Computed values

r2SCAN+rVV10 run on Ga2S3 [C2/m] finished: electron effective mass m* (in-plane) = 0.26 m0, density of states effective mass for electrons = 0.30 m0, effective conduction band density of states (300 K) = 4.2e+18 per cm³, spacing of the two lowest CBs = 0.39 eV, effective mass of holes = 1.2 m0, in-plane hole mass = 0.86 m0
r2SCAN+rVV10 run on Br2 Np1 O1 [Cm] finished: electron effective mass m* (in-plane) = 5.2 m0, density of states effective mass for electrons = 11 m0, effective conduction band density of states (300 K) = 9e+20 per cm³, gap to the next-higher conduction band in the same spin channel = 0.14 eV, effective mass of holes = 7.8 m0, in-plane hole mass = 5.2 m0
r2SCAN+rVV10 run on GaGeI [Cmcm] finished: electron effective mass m* (in-plane) = 0.18 m0, density of states effective mass for electrons = 0.54 m0, effective conduction band density of states (300 K) = 1e+19 per cm³, spacing of the two lowest CBs = 0.00 eV, effective mass of holes = 0.16 m0, in-plane hole mass = 0.11 m0
r2SCAN meta-GGA run on Au1 F6 Pd1 [P-1] finished: electron effective mass m* (in-plane) = 2.5 m0, density of states effective mass for electrons = 6.3 m0, effective conduction band density of states (300 K) = 4e+20 per cm³, gap to the next-higher conduction band in the same spin channel = 0.85 eV, effective mass of holes = 1.8 m0, in-plane hole mass = 1.2 m0
r2SCAN+rVV10 run on Br1 Cl4 Cu1 [C2/c] finished: electron effective mass m* (in-plane) = 6.2 m0, density of states effective mass for electrons = 7.3 m0, effective conduction band density of states (300 K) = 5e+20 per cm³, gap to the next-higher conduction band in the same spin channel = 0.00 eV, effective mass of holes = 4.2 m0, in-plane hole mass = 3.1 m0
r2SCAN+U+rVV10 run on orthorhombic CrI2 finished: electron effective mass m* (in-plane) = 1.4 m0, density of states effective mass for electrons = 5.9 m0, effective conduction band density of states (300 K) = 3.6e+20 per cm³, gap to the next-higher conduction band in the same spin channel = 0.00 eV, effective mass of holes = 2.5 m0, in-plane hole mass = 2.0 m0
r2SCAN+rVV10 run on P1 Sc1 Se4 [P-1] finished: electron effective mass m* (in-plane) = 0.62 m0, density of states effective mass for electrons = 1.5 m0, effective conduction band density of states (300 K) = 4.7e+19 per cm³, spacing of the two lowest CBs = 0.69 eV, effective mass of holes = 1.4 m0, in-plane hole mass = 1.2 m0
r2SCAN+rVV10 run on LuPS4 [P21/c] finished: electron effective mass m* (in-plane) = 0.87 m0, density of states effective mass for electrons = 1.0 m0, effective conduction band density of states (300 K) = 2.6e+19 per cm³, spacing of the two lowest CBs = 0.19 eV, effective mass of holes = 1.6 m0, in-plane hole mass = 1.2 m0